Calculated properties

With DFT-PBEsol, we obtain for rock-salt MgO with 4 Be for Mg in 16 formula units (one quasi-random cell, stress-free, space group P1, pseudocubic axes a ≤ b ≤ c) (remark: not checked against measurements; includes local shifts around the defects) an avg. Mg polar shift ∥ a of 0.046 Å, an average Mg polar off-centering along b of 0.051 Å, an average Mg polar off-centering along c of 0.074 Å and an ionic polarization P_ion (nominal charges) of 50.6 μC cm⁻².
Calculations on MgO:Be (rock salt, 2 Be_Mg in 16 f.u.) (one quasi-random supercell, film orientation: (001), biaxial strain: -1%, space group: P1, pseudocubic axes: a ≤ b) with DFT (LDA) (remark: not checked against measurements; includes local shifts around the defects) yield an avg. Mg polar shift ∥ a of 0.022 Å, an average Mg polar off-centering along b of 0.007 Å, an average Mg polar off-centering along c of 0.028 Å and an ionic polarization P_ion (nominal charges) of 18.3 μC cm⁻².
Calculations on rock-salt MgO with 1 Be for Mg in 16 formula units ((111) film at -2% biaxial strain, space group Cm, pseudocubic axes a ≤ b ≤ c) with DFT-PBEsol (remark: not checked against measurements; includes local shifts around the defects) yield an avg. Mg polar shift ∥ a of 0.015 Å, an average Mg polar off-centering along b of 0.015 Å, an average Mg polar off-centering along c of 0.015 Å and an ionic polarization P_ion (nominal charges) of 10.1 μC cm⁻².
Calculations on rock-salt MgO with 1 Be for Mg in 16 formula units ((001) film clamped to the lattice of NbN, space group Cm, pseudocubic axes a ≤ b) with DFT-PBEsol (remark: not checked against measurements; includes local shifts around the defects) yield an avg. Mg polar shift ∥ a of 0.029 Å, an average Mg polar off-centering along b of 0.029 Å, an average Mg polar off-centering along c of 0.012 Å and an ionic polarization P_ion (nominal charges) of 13.8 μC cm⁻².